First-principles data

According to r2SCAN, chalcopyrite ZnSiP2 in I-42d has an ε$_{elec}$ from r2SCAN of 9.49. When it is measured, the electronic permittivity is 9.6 (in the basal plane).
According to r2SCAN, Ruddlesden–Popper Cs$_{2}$PbBr$_{4}$ has an ε$_{elec}$ from r2SCAN of 3.42.
According to r2SCAN, CsLiAs$_{2}$O$_{6}$ in P1, No. 1 has an ε$_{elec}$ from r2SCAN of 2.66.
At the r2SCAN level, LiHSO$_{4}$ in P1, No. 1 shows an ε$_{elec}$ from r2SCAN of 2.10.
According to r2SCAN, RbInH$_{2}$ in I4$_{1}$/amd, No. 141 has an ε$_{elec}$ from r2SCAN of 6.85.
At the r2SCAN level, Rb$_{3}$ZnP$_{2}$H in Cm, No. 8 shows an ε$_{elec}$ from r2SCAN of 3.54.
At the r2SCAN level, corundum-type Mg$_{4}$Ta$_{2}$O$_{9}$ shows an ε$_{elec}$ from r2SCAN of 3.59.
According to r2SCAN, NaSnF3 in R3c has an ε$_{elec}$ from r2SCAN of 2.59.